DFT results

| crystal | symmetry | functional | result |
|---|---|---|---|
| Cr3 Ir1 Nb2 | P63/mmc | r²SCAN | largest spin moment within a sphere 1.69 μB |
| Cr1 O8 Pa2 Tl1 | Cmmm | r²SCAN | largest spin moment within a sphere 2.44 μB |
| Co2CuAl3 | P4/mmm | r²SCAN | largest spin moment within a sphere 0.71 μB |
| MgMnF6 | P-31c | r²SCAN+U | largest spin moment within a sphere 2.49 μB; mean spin splitting in the top 1 eV of filled states 0.011 eV; mean spin splitting in the bottom 1 eV of empty states 0.002 eV; best other order less best altermagnet 0.2 meV per magnetic atom |
| Fe2 Pt1 Rh1 | P4/mmm | r²SCAN | largest spin moment within a sphere 3.35 μB; best other order less best altermagnet -211 meV per magnetic atom |
| Eu1 Rb1 Se3 Zn1 | Cmcm | r²SCAN+rVV10 | largest spin moment within a sphere 6.42 μB; best other order less best altermagnet -9.7 meV per magnetic atom |
| CaCrTeO6 | P-31c | r²SCAN | largest spin moment within a sphere 1.64 μB |
| Cr1 Rh5 Sc6 | Immm | r²SCAN | largest spin moment within a sphere 3.53 μB |
| Mg2 Pd9 Rh1 | P4/mmm | r²SCAN | largest spin moment within a sphere 1.04 μB |
| Co1 La3 Sb1 | Pm-3m | r²SCAN+rVV10 | largest spin moment within a sphere 0.22 μB |
| Ti3Ir | Fm-3m | r²SCAN | largest spin moment within a sphere 1.33 μB |
| CuCrSe2 | R3m | r²SCAN | largest spin moment within a sphere 2.95 μB |